{"compound": "Pb₅Sn₂Te₇", "space_group": "Immm, no. 71", "method": "SOGGA", "remark": "doubtful", "mean electron effective mass [electron masses]": 0.12}
{"compound": "BaMgAsH", "space_group": "P4/nmm, no. 129", "method": "SCAN+rVV10", "mean electron effective mass [electron masses]": 0.59}
{"compound": "C6H6BrN", "space_group": "P21/m", "system": "at 6 GPa", "method": "r2SCAN+D3(BJ)", "mean electron effective mass [electron masses]": 2.55}
{"compound": "HfSiO4", "space_group": "Cmmm", "method": "r²SCAN", "mean electron effective mass [electron masses]": 0.56}
{"compound": "Cu₂SrSnSe₄", "space_group": "I4̄2m, no. 121", "method": "r²SCAN", "mean electron effective mass [electron masses]": 0.18}
{"compound": "Ca₄Sn₃O₁₀", "space_group": "I4/mmm, no. 139", "method": "mBEEF", "mean electron effective mass [electron masses]": 0.34}
{"compound": "MgZn₅O₆", "space_group": "C222, no. 21", "system": "(010)-plane biaxial strain: +1.6%, cell clamped out of plane", "method": "r²SCAN", "remark": "doubtful: the pseudopotential, basis or grid may have caused an error", "mean electron effective mass [electron masses]": 0.22}
{"compound": "C₆H₁₀O₆", "space_group": "C2, no. 5", "system": "under 2 GPa", "method": "HSE06+D3", "mean electron effective mass [electron masses]": 6.68}